Simulation summary

Within r²SCAN, without spin-orbit coupling, over all directions, sinoite (Si2ON2) is found to have a CBM effective mass of 0.47 m_e.
Ac2Sn2O7 [Fd-3m] was studied in r²SCAN, without spin-orbit coupling, over all directions, where its CBM effective mass equals 0.31 m_e.
Within HSE06 with spin-orbit coupling where it matters, over all directions, Sr3PbSeS3 [Pm-3m] (carriers: electrons) is found to have a CBM effective mass of 0.14 m_e.
wurtz-stannite Ag2CdGeS4 was studied in r²SCAN, without spin-orbit coupling, over all directions, where its CBM effective mass equals 0.18 m_e.
Y3InN4 [I4/mmm] was studied in r²SCAN, without spin-orbit coupling, over all directions, where its CBM effective mass equals 0.32 m_e.
Within r²SCAN, without spin-orbit coupling, over all directions, PbZr2SnSe6 [R-3] is found to have a CBM effective mass of 1.47 m_e.
Ca3Be3Te2O12 [Ia-3d] was studied in r²SCAN, without spin-orbit coupling, over all directions, where its CBM effective mass equals 0.77 m_e.
Mg3Se2S [P63/mmc] was studied in HSE06 with spin-orbit coupling where it matters, over all directions, where its CBM effective mass equals 0.43 m_e.
Within r²SCAN, without spin-orbit coupling, over all directions, Ag2MgGeS4 [I-42m] is found to have a CBM effective mass of 0.25 m_e.
beta-SrBr2 [Fm-3m] was studied in r²SCAN, without spin-orbit coupling, over all directions, where its CBM effective mass equals 0.34 m_e.
GaAlSi2As2 [P63mc] was studied in r²SCAN+rVV10, without spin-orbit coupling, over all directions, where its CBM effective mass equals 0.38 m_e.
Nb2Se9 [P-1] was studied in HSE06 with spin-orbit coupling where it matters, over all directions, where its CBM effective mass equals 1.26 m_e.